Relaxed structures from a DFT study of Fe on Al's site at the As core of the 90° Shockley partial in AlAs (F-43m)

They can include metastable forms and reference structures, such as a clean host or a free molecule. Learned potentials proposed many of the starting structures, and made any amorphous part.

The defect in the dipole's cell (Al287As288Fe, charge +1, net moment 2 μB), relaxed in r2SCAN:
576
Lattice="19.6482 -19.728 0.0167 22.0094 19.728 -0.0284 0 0 16.0645" pbc="T T T"
As 20.433 -16.858 0.018
Al 22.725 -16.024 0.021
As 15.679 -13.57 0.016
As 22.629 -13.563 0.011
Al 18.001 -12.745 0.015
As 10.987 -10.269 0.02
As 17.977 -10.277 0.007
Al 20.298 -9.457 0.005
Al 29.535 -6.213 0.019
Al 8.618 -6.13 0.017
As 29.598 -3.754 0.01
As 36.273 -3.781 0.006
As 8.535 -3.662 0.019
Al 3.819 -2.867 0.016
Al 1.107 0.414 0.023
As 35.47 2.826 0.011
Al 23.527 3.715 -0.012
Al 37.795 3.689 -0.002
Al 16.678 3.754 -0.007
As 30.65 6.112 0.035
As 16.741 6.192 0.001
As 23.635 6.172 -0.004
Al 19.047 7.002 -0.004
Al 25.969 6.987 0.003
Al 32.988 6.968 0.002
As 12.156 9.437 -0.012
As 19.064 9.451 0.004
As 26.003 9.452 0
Al 14.46 10.233 0.026
Al 21.369 10.281 -0.006
Al 28.331 10.276 0.012
As 21.328 12.737 -0.009
As 28.307 12.746 -0.004
Al 16.722 13.504 0.002
Al 23.634 13.565 -0.01
As 23.521 16.023 -0.02
Al 18.883 16.835 -0.015
As 3.455 -0.419 0.082
Al 7.989 0.432 0.064
Al 30.641 3.626 0.096
As 14.432 12.673 0.071
Al 31.912 -3.009 0.218
Al 14.07 0.636 0.159
As 32.463 -0.627 0.698
Al 11.521 0.647 1.531
As 34.748 -0.554 1.815
As 12.254 -3.605 1.869
As 28.841 -0.472 1.94
Al 24.374 0.428 1.929
As 10.96 2.983 1.937
As 16.971 -16.86 2.028
Al 19.277 -16.028 2.027
As 19.171 -13.566 2.02
As 26.062 -13.52 1.995
Al 14.475 -12.774 2.025
Al 21.478 -12.742 2.018
As 14.476 -10.287 2.014
As 21.45 -10.281 2.011
As 28.336 -10.264 1.996
Al 16.812 -9.461 2.017
Al 30.651 -9.507 2.007
Al 9.826 -9.414 2.034
Al 23.753 -9.448 2.01
As 30.647 -7.079 2.011
As 16.858 -6.986 2.016
As 23.787 -6.991 2.005
As 9.839 -6.917 2.023
Al 19.196 -6.17 2.01
Al 26.097 -6.181 2.003
Al 12.189 -6.096 1.957
As 5.042 -3.672 2.03
As 19.332 -3.704 2.01
As 26.194 -3.721 1.995
Al 35.152 -2.976 2.028
Al 14.68 -2.856 1.975
Al 21.674 -2.864 1.997
Al 28.504 -2.929 2.009
As 15.19 -0.427 2.042
As 22.016 -0.413 1.977
Al 17.508 0.423 1.998
Al 39.315 0.406 2.01
As 4.229 2.868 2.006
As 17.753 2.873 1.999
As 24.69 2.877 1.987
Al 34.212 3.589 2.034
Al 20.069 3.71 1.998
Al 27.064 3.677 1.998
Al 6.48 3.765 1.974
Al 13.234 3.828 1.998
As 27.14 6.147 2.006
As 34.143 6.089 1.996
As 13.293 6.249 2.004
As 20.174 6.165 2.004
Al 8.703 7.029 1.959
Al 15.607 7.002 2.012
Al 22.489 7.001 2.004
Al 29.49 6.952 2.049
As 15.614 9.439 2.028
As 29.514 9.441 2.021
As 22.523 9.461 2.005
Al 17.911 10.264 2.012
Al 24.842 10.289 2.006
As 17.87 12.712 2.016
As 24.815 12.753 2.001
Al 20.162 13.549 2
Al 27.135 13.589 2.006
As 20.047 15.999 1.987
Al 22.329 16.848 1.987
As 22.008 19.302 1.994
Al 32.939 -6.286 2.12
Al 7.362 -2.798 2.06
Al 4.658 0.426 2.061
As 31.77 2.777 2.144
As 7.059 -0.343 2.182
As 32.901 -3.856 2.252
Al 31.095 0.397 2.438
As 11.819 -0.421 3.737
Fe 35.761 0.423 3.844
Al 11.179 -2.81 3.933
As 38.12 -0.449 3.949
Al 27.703 0.415 3.896
As 20.446 -16.859 4.031
Al 22.739 -16.027 4.035
As 15.678 -13.576 4.025
As 22.629 -13.571 4.026
Al 17.998 -12.75 4.025
Al 24.92 -12.737 4.019
As 10.989 -10.28 4.035
As 17.98 -10.283 4.02
As 24.884 -10.288 4.016
Al 20.3 -9.461 4.018
Al 27.184 -9.485 4.007
Al 13.317 -9.421 4.015
As 20.344 -6.998 4.014
As 27.186 -7.048 4.011
As 13.34 -6.926 3.995
Al 29.503 -6.329 4.018
Al 22.66 -6.164 4.011
Al 15.698 -6.14 4.019
Al 8.682 -6.029 4.036
As 29.497 -3.913 4
As 36.293 -3.758 4.046
As 15.801 -3.662 4.022
As 22.786 -3.704 4.005
As 8.71 -3.506 4.041
Al 3.801 -2.874 4.029
Al 18.187 -2.867 4.012
Al 25.107 -2.877 4
As 3.482 -0.419 4.036
As 18.542 -0.417 4.043
As 25.395 -0.422 3.973
Al 1.141 0.414 4.012
Al 14.088 0.429 4.04
Al 20.903 0.423 4.005
As 28.212 2.838 4.028
As 14.328 2.884 3.973
As 21.196 2.874 4.004
As 35.428 2.851 4.009
As 7.556 3.013 4.008
Al 16.632 3.707 4.004
Al 23.535 3.71 3.997
Al 37.757 3.678 3.992
Al 9.835 3.82 3.978
As 16.723 6.157 4.016
As 23.645 6.173 4.007
As 9.853 6.253 3.962
Al 12.15 7.039 4.007
Al 19.031 6.983 4.011
Al 25.979 6.997 4.01
Al 32.993 6.953 4.017
As 19.056 9.435 4.015
As 12.15 9.467 4.014
As 26.022 9.47 4.011
Al 14.467 10.223 4.043
Al 21.36 10.273 4.013
Al 28.354 10.31 4.021
As 21.321 12.73 4.009
As 28.36 12.8 4.009
Al 16.725 13.524 4.029
Al 23.626 13.559 4.007
As 23.509 16.017 3.997
Al 18.902 16.86 3.991
Al 30.634 3.611 4.146
As 30.649 6.1 4.079
As 14.453 12.653 4.085
Al 31.714 -3.037 4.255
Al 8.04 0.618 4.283
As 31.206 -0.618 4.783
Al 10.366 0.643 5.381
As 28.893 -0.616 5.769
As 34.853 -0.468 5.905
Al 39.309 0.399 5.924
As 10.974 2.962 5.941
As 16.955 -16.867 6.023
Al 19.267 -16.036 6.034
As 19.164 -13.573 6.034
As 26.062 -13.519 6.042
Al 14.511 -12.736 6.03
Al 21.473 -12.749 6.033
As 14.492 -10.26 6.021
As 21.443 -10.288 6.028
As 28.337 -10.264 6.017
Al 16.825 -9.45 6.025
Al 23.747 -9.458 6.021
Al 30.647 -9.489 6.041
Al 9.828 -9.418 6.043
As 30.644 -7.056 6.048
As 16.868 -6.982 6.016
As 23.776 -7.003 6.021
As 9.84 -6.92 6.04
Al 19.203 -6.169 6.019
Al 26.086 -6.209 6.02
Al 12.188 -6.092 6.021
As 26.163 -3.758 6.016
As 5.016 -3.703 6.029
As 19.337 -3.706 6.012
As 12.249 -3.595 6.021
Al 28.476 -3.033 5.997
Al 21.678 -2.867 6.013
Al 35.133 -2.913 6.038
Al 7.326 -2.823 6.036
As 22.013 -0.417 6.012
Al 24.342 0.44 5.994
As 4.221 2.873 6.036
As 17.736 2.867 6.015
As 24.672 2.887 6.013
Al 20.062 3.702 6.012
Al 27.032 3.701 6.012
Al 34.285 3.699 6.029
Al 6.48 3.765 6.04
Al 13.247 3.768 5.965
As 13.29 6.204 5.999
As 20.169 6.159 6.018
As 27.13 6.165 6.025
As 34.191 6.166 6.031
Al 8.706 7.025 5.984
Al 15.597 6.99 6.024
Al 22.487 6.992 6.015
As 15.611 9.429 6.048
As 22.519 9.451 6.019
As 29.509 9.457 6.035
Al 17.913 10.25 6.024
Al 24.839 10.276 6.019
As 17.88 12.695 6.024
As 24.805 12.738 6.014
Al 20.165 13.553 6.018
Al 27.124 13.566 6.013
As 20.051 16.007 6.004
Al 22.334 16.855 6.006
As 22.029 19.312 5.991
Al 32.948 -6.286 6.103
Al 14.659 -2.837 6.054
As 6.802 -0.413 6.141
As 15.007 -0.379 6.146
Al 4.506 0.417 6.088
Al 17.401 0.424 6.055
Al 29.478 6.974 6.061
As 32.918 -3.853 6.186
As 31.952 2.822 6.168
Al 32.646 0.44 6.467
As 10.354 -0.392 7.701
Al 10.862 -2.818 7.948
As 25.55 -0.416 7.942
Al 27.944 0.419 7.899
Al 35.962 0.38 7.877
Al 9.868 3.798 7.946
As 20.435 -16.857 8.046
As 15.679 -13.569 8.043
As 22.631 -13.562 8.043
Al 18.002 -12.745 8.043
Al 24.914 -12.695 8.035
As 17.977 -10.276 8.038
As 24.896 -10.248 8.032
Al 20.299 -9.457 8.036
Al 13.324 -9.445 8.033
Al 27.204 -9.445 8.024
As 13.367 -6.966 8.01
As 20.341 -6.991 8.032
As 27.231 -6.994 8.03
Al 15.717 -6.167 8.029
Al 22.66 -6.162 8.029
Al 29.542 -6.207 8.049
Al 8.618 -6.13 8.05
As 36.282 -3.795 8.024
As 15.849 -3.702 8.023
As 22.792 -3.697 8.023
As 29.611 -3.743 8.044
Al 3.82 -2.868 8.05
Al 18.213 -2.881 8.025
Al 25.118 -2.862 8.016
As 18.568 -0.434 8.017
As 38.28 -0.435 7.983
Al 20.895 0.425 8.008
As 35.471 2.824 8.034
As 7.633 2.889 8.022
As 21.19 2.875 8.021
As 28.241 2.859 7.998
As 14.353 3.032 8.015
Al 23.526 3.716 8.02
Al 37.797 3.69 8.015
Al 16.678 3.754 8.025
As 9.853 6.23 7.986
As 16.74 6.192 8.033
As 23.634 6.173 8.028
Al 12.157 7.005 8.009
Al 19.046 7.002 8.028
Al 25.968 6.988 8.034
Al 32.988 6.966 8.037
As 12.156 9.436 8.019
As 19.064 9.451 8.035
As 26.002 9.453 8.032
Al 21.369 10.281 8.029
Al 28.331 10.276 8.044
As 21.328 12.737 8.028
As 28.307 12.746 8.029
Al 16.727 13.492 8.028
Al 23.634 13.565 8.024
As 23.522 16.023 8.015
Al 18.889 16.832 8.011
Al 22.727 -16.023 8.052
As 10.987 -10.27 8.057
As 8.535 -3.662 8.052
As 3.46 -0.419 8.119
Al 1.114 0.415 8.056
Al 7.989 0.432 8.096
Al 30.644 3.623 8.119
As 30.65 6.11 8.068
Al 14.461 10.231 8.056
As 14.434 12.67 8.101
Al 14.07 0.636 8.192
Al 31.933 -3.012 8.251
As 32.488 -0.608 8.768
Al 11.52 0.647 9.563
As 34.784 -0.616 9.79
As 12.254 -3.605 9.902
As 16.98 -16.849 10.049
As 26.062 -13.52 10.027
Al 21.481 -12.74 10.049
As 14.476 -10.29 10.046
As 21.45 -10.279 10.043
As 28.335 -10.265 10.028
Al 16.812 -9.462 10.048
Al 30.65 -9.511 10.039
Al 23.755 -9.447 10.042
As 30.645 -7.082 10.043
As 16.858 -6.987 10.048
As 23.788 -6.99 10.037
Al 19.196 -6.171 10.041
Al 26.098 -6.18 10.034
Al 12.189 -6.097 9.99
As 19.331 -3.704 10.042
As 26.196 -3.719 10.025
Al 14.68 -2.857 10.008
Al 21.673 -2.864 10.028
Al 28.506 -2.93 10.04
As 28.844 -0.472 9.962
As 22.015 -0.413 10.009
Al 17.508 0.423 10.031
Al 24.372 0.428 9.958
Al 39.329 0.425 10.009
As 4.229 2.869 10.038
As 17.753 2.873 10.032
As 24.689 2.877 10.018
As 10.96 2.983 9.969
Al 34.205 3.576 10.044
Al 20.069 3.71 10.031
Al 27.063 3.678 10.029
Al 6.48 3.765 10.006
Al 13.234 3.827 10.03
As 27.139 6.147 10.038
As 34.147 6.077 10.035
As 13.293 6.249 10.036
As 20.173 6.166 10.036
Al 8.702 7.029 9.991
Al 15.607 7.001 10.044
Al 22.488 7.001 10.037
As 22.523 9.46 10.039
Al 17.913 10.261 10.045
Al 24.842 10.288 10.039
As 17.871 12.71 10.048
As 24.816 12.753 10.035
Al 20.162 13.551 10.035
Al 27.136 13.589 10.039
As 20.044 16.006 10.023
Al 22.331 16.848 10.021
As 22.009 19.303 10.031
Al 19.29 -16.022 10.056
As 19.173 -13.562 10.05
Al 14.478 -12.777 10.051
Al 9.826 -9.414 10.068
As 9.838 -6.917 10.056
As 5.043 -3.672 10.064
Al 35.157 -3.045 10.05
Al 7.363 -2.797 10.093
As 15.19 -0.427 10.074
Al 4.661 0.427 10.095
Al 29.487 6.953 10.079
As 15.614 9.438 10.06
As 29.513 9.442 10.053
Al 32.938 -6.301 10.15
As 7.06 -0.343 10.216
As 31.765 2.781 10.18
As 32.896 -3.87 10.29
Al 31.083 0.407 10.493
As 11.819 -0.421 11.769
Al 27.703 0.414 11.923
Al 35.738 0.411 11.926
As 24.883 -10.288 12.048
Al 27.184 -9.486 12.04
Al 13.317 -9.423 12.048
As 20.343 -6.998 12.045
As 27.185 -7.05 12.043
As 13.34 -6.928 12.027
Al 22.659 -6.165 12.043
As 29.492 -3.917 12.032
As 22.785 -3.704 12.035
Al 18.187 -2.868 12.044
Al 25.105 -2.878 12.03
Al 11.18 -2.81 11.966
As 25.395 -0.422 12.001
As 38.124 -0.425 11.961
Al 1.141 0.42 12.046
Al 20.903 0.423 12.037
As 14.328 2.884 12.006
As 21.196 2.874 12.036
As 35.452 2.855 12.04
As 7.556 3.013 12.04
Al 16.632 3.707 12.036
Al 23.535 3.709 12.029
Al 37.796 3.689 12.023
Al 9.835 3.82 12.01
As 16.723 6.157 12.049
As 23.645 6.172 12.039
As 9.852 6.252 11.994
Al 12.149 7.038 12.039
Al 19.031 6.983 12.044
Al 25.978 6.996 12.043
As 19.056 9.435 12.05
As 12.15 9.466 12.046
As 26.022 9.469 12.043
Al 21.36 10.274 12.046
As 21.321 12.731 12.043
As 28.361 12.8 12.042
Al 23.627 13.559 12.04
As 23.508 16.018 12.031
Al 18.884 16.851 12.022
As 20.448 -16.856 12.063
Al 22.743 -16.026 12.067
As 15.677 -13.574 12.057
As 22.629 -13.57 12.058
Al 18.002 -12.75 12.057
Al 24.921 -12.737 12.051
As 10.99 -10.283 12.067
As 17.979 -10.284 12.052
Al 20.3 -9.462 12.05
Al 29.501 -6.333 12.051
Al 15.698 -6.141 12.051
Al 8.682 -6.028 12.068
As 36.285 -3.77 12.085
As 15.801 -3.663 12.054
As 8.711 -3.506 12.073
Al 3.802 -2.873 12.062
As 3.481 -0.418 12.07
As 18.542 -0.417 12.075
Al 14.088 0.429 12.073
As 28.211 2.838 12.059
As 30.646 6.106 12.111
Al 32.992 6.949 12.05
Al 14.467 10.218 12.076
Al 28.354 10.31 12.053
As 14.451 12.647 12.119
Al 16.726 13.506 12.065
Al 30.627 3.621 12.179
Al 31.707 -3.043 12.291
Al 8.042 0.619 12.316
As 31.185 -0.624 12.813
Al 10.367 0.643 13.414
As 28.876 -0.621 13.803
As 28.337 -10.265 14.05
As 16.867 -6.983 14.049
As 26.155 -3.761 14.047
As 19.337 -3.707 14.044
Al 28.467 -3.04 14.031
Al 21.678 -2.868 14.045
As 34.807 -0.476 13.964
As 22.014 -0.418 14.043
Al 24.344 0.439 14.026
Al 39.298 0.414 13.988
As 17.736 2.867 14.048
As 24.672 2.886 14.044
As 10.975 2.962 13.973
Al 20.062 3.701 14.044
Al 27.032 3.7 14.046
Al 13.248 3.768 13.997
As 13.29 6.204 14.032
Al 8.706 7.024 14.016
Al 22.488 6.991 14.047
As 24.806 12.737 14.046
Al 20.162 13.558 14.049
Al 27.125 13.566 14.045
As 20.043 16.018 14.035
Al 22.331 16.856 14.037
As 22.014 19.314 14.016
As 16.959 -16.858 14.064
Al 19.276 -16.033 14.07
As 19.164 -13.571 14.068
As 26.061 -13.519 14.075
Al 14.513 -12.739 14.069
Al 21.473 -12.749 14.066
As 14.492 -10.264 14.053
As 21.442 -10.288 14.061
Al 16.824 -9.452 14.059
Al 23.746 -9.459 14.054
Al 30.646 -9.491 14.074
Al 9.828 -9.416 14.074
As 30.641 -7.058 14.081
As 23.773 -7.005 14.053
As 9.841 -6.919 14.071
Al 32.945 -6.291 14.138
Al 19.203 -6.169 14.052
Al 26.083 -6.211 14.053
Al 12.188 -6.092 14.053
As 5.017 -3.703 14.062
As 12.25 -3.595 14.054
Al 35.127 -2.935 14.077
Al 7.326 -2.822 14.068
Al 14.659 -2.837 14.086
Al 4.507 0.417 14.121
Al 17.401 0.423 14.087
As 4.221 2.874 14.069
Al 34.279 3.686 14.087
Al 6.48 3.765 14.072
As 20.17 6.159 14.051
As 27.129 6.164 14.057
As 34.194 6.155 14.057
Al 15.597 6.99 14.057
Al 29.475 6.976 14.095
As 15.611 9.429 14.082
As 22.52 9.45 14.051
As 29.509 9.458 14.067
Al 17.912 10.25 14.059
Al 24.839 10.275 14.051
As 17.878 12.697 14.064
As 32.908 -3.857 14.221
As 6.802 -0.412 14.173
As 15.007 -0.379 14.178
As 31.941 2.83 14.198
Al 32.58 0.443 14.513
As 10.354 -0.392 15.734
Al 27.943 0.417 15.941
As 13.367 -6.966 16.042
Al 25.116 -2.864 16.05
Al 10.862 -2.818 15.98
As 18.569 -0.434 16.049
As 25.549 -0.417 15.976
As 38.262 -0.433 16.027
Al 20.897 0.424 16.04
Al 35.935 0.374 15.963
As 28.241 2.857 16.031
As 14.353 3.032 16.048
Al 9.869 3.799 15.979
As 9.854 6.231 16.019
Al 12.157 7.006 16.042
Al 24.912 -12.697 16.068
As 24.894 -10.25 16.064
Al 13.324 -9.445 16.066
Al 27.202 -9.449 16.057
As 20.34 -6.992 16.065
As 27.225 -6.999 16.063
Al 15.717 -6.167 16.061
Al 22.659 -6.163 16.062
As 15.849 -3.701 16.055
As 22.791 -3.697 16.056
Al 18.214 -2.881 16.057
As 7.633 2.89 16.055
As 21.191 2.874 16.053
